First-principles data

formula & symmetry & system & functional & result \\
\hline
BaSe2 & C2/c & - & HSE & calculated minimum vertical gap between the valence and conduction bands 1.67 eV \\
O6 Si1 Zn4 & P3 & carriers: electrons & a model fitted to full electron-phonon transport (PBEsol, on bands fitted to HSE06's) & maximum n-type power factor (direction-averaged, from a model fitted to full matrix elements) 2.3 μW/(cm K²) \\
Lu2 N3 Y1 & Immm & temperature: 300, grain: 50 & Boltzmann equation in PET-MAD, on a structure that the potential relaxed and DFT didn't & relative coherence contribution to the lattice thermal conductivity at 300 K (BTE, machine-learned potential) 1.00 %; proportion of heat-carrying phonon scattering due to 4-phonon interactions at 300 K (Peierls-Boltzmann equation, machine-learning force field) 7.0 %; phonon mean free path at which the normalized cumulative κ$_L$ reaches 0.5 (BTE with an MLFF, T = 300 K) 89.3 nm; κ$_{ph}$(300 K) along a from Boltzmann transport with a machine-learned force field 21.20 W/(m K); lattice thermal conductivity along the b axis at 300 K from the Boltzmann transport equation with a machine-learning potential 17.28 W/(m K); lattice thermal conductivity along [001] at 300 K obtained by solving the BTE with MLIP force constants 18.25 W/(m K) \\
HfVO3 & Cmcm & - & r2SCAN+U & incompressibility 187 GPa \\